{"compound": "clean GaAs(110)", "system": "surface Ga atom (bonded to 3 As, and to Cl and Hf of the adsorbate; 0.6 Å below the adsorbate-free surface's top heavy atom) beside intact adsorbed HfCl4, areal coverage of 0.74 per square nanometer", "method": "PBEsol ΔSCF on r2SCAN+rVV10 geometries", "remark": "its lab check passed, but had no case like this; its calibration, in a metal, may not carry over", "core-level Ga 2p3/2 binding energy (from the vacuum level of the adsorbate-free surface, calibrated to one measured line) [eV]": 1121.89}
{"compound": "corundum-type gallia", "system": "As-for-Ga substitution, net charge +2 per defect, number density 1 x 10^20/cm^3, scattering by free charge carriers excluded", "method": "r2SCAN + T-matrix and Boltzmann transport", "remark": "this method missed its lab check on dopants that give free carriers; the defect's scattering is probably a little low", "mean phonon-defect scattering rate (1.5 THz) [ns⁻¹]": 0.53, "mean phonon-defect scattering rate (2 THz) [ns⁻¹]": 2.2, "mean phonon-defect scattering rate (3 THz) [ns⁻¹]": 22, "mean phonon-defect scattering rate (4 THz) [ns⁻¹]": 62, "mean phonon-defect scattering rate (6 THz) [ns⁻¹]": 48, "mean phonon-defect scattering rate (8 THz) [ns⁻¹]": 84}
{"compound": "HfZrO4", "space_group": "Pc", "system": "Al on Zr's site next to N on O's site, an ordered alloy, in its lowest form at each charge", "method": "r²SCAN", "remark": "not checked against measurements", "relaxation volume (charge +3, Fermi level at the valence band top) [Å³]": 1.5, "relaxation volume (charge +3, Fermi level at the conduction band bottom) [Å³]": 7.7}
{"compound": "single Na atom on freestanding 1T-ZrS₂ monolayer with two S vacancies at nearest sites on opposite faces", "method": "RPBE on r2SCAN+rVV10 geometries", "remark": "the same calculation in r2SCAN+rVV10 missed its lab check; the empty opening is metastable", "energy relative to the free atom (at the transition state for passing through) [eV]": -0.21, "energy relative to an adatom on the pristine sheet (at the transition state for passing through) [eV]": 2.03}
{"compound": "gaseous MnI(CO)3", "system": "name: tricarbonyliodomanganese", "method": "B2GP-PLYP-D3(BJ)//ωB97X-D3(BJ)", "remark": "not checked against measurements; a ground state's spin is unsure", "adiabatic ionization energy [eV]": 7.66}
{"compound": "sublimation 1/2 Al2(C5H10N)2H4(s) → AlC5H12N(g) (C5H10N has SMILES C1CC[N-]CC1)", "system": "molecular crystal, space group P21/c, Z = 2 in the primitive cell", "method": "PBE0-D4//rev-vdW-DF2", "remark": "the same calculation in rev-vdW-DF2 missed its lab check on differences between like compounds", "static sublimation energy (no vibrations) [kJ/mol]": 172.8, "sublimation enthalpy at 298 K [kJ/mol]": 166.4}
{"compound": "TiN", "space_group": "Fm-3m", "system": "under a constant hydrostatic pressure of 8 GPa, in shear on (110) along [1-10], other stresses relaxed, stress and strain counted from the hydrostatic state", "method": "r²SCAN", "remark": "past the first instability in r2SCAN", "distance between the Ti-N neighbours that the load stretches most (at 14% shear strain) [Å]": 2.282, "distance between the Ti-N neighbours that the load stretches most (at 17.5% shear strain) [Å]": 2.338, "distance between the Ti-N neighbours that the load stretches most (at 21% shear strain) [Å]": 2.398, "distance between the Ti-N neighbours that the load stretches most (at 24.5% shear strain) [Å]": 2.459, "distance between the Ti-N neighbours that the load stretches most (at 28% shear strain) [Å]": 2.521}
{"compound": "substitutional nitrogen impurity (N_O) in amorphous In-Ga-Zn-O of composition In:Ga:Zn = 2:1:2", "system": "at an O site with original Zn–O bonds of 2.03 and 2.08 Å and In–O bonds of 2.11 and 2.25 Å", "method": "HSE", "remark": "a learned potential made the glass; not checked against measurements, and a related check on crystals missed; the RPA puts such levels lower in energy; one site in one model", "transition level below conduction band (+1/-1) [eV]": 0.69}